First-principles data

Within DD-PBE0 on HSE06 geometries, Ti on Si's site next to interstitial H in beta-Si3N4 (P63/m) (charge -2, spin 1/2, about Cs symmetry, nucleus: N with 2 Si at 1.67 Å and 1 Ti at 1.93 Å, 1.93 Å from the atom with the most spin) is found to have an isotropic ¹⁴N hyperfine coupling a of -3.46 MHz, an axial ¹⁴N hyperfine coupling b (A∥ = a + 2b) of -0.33 MHz, a quadrupole coupling eQVzz/h of ¹⁴N of 1.56 MHz and a net spin on the atom (in its Voronoi cell) of -0.003 electrons.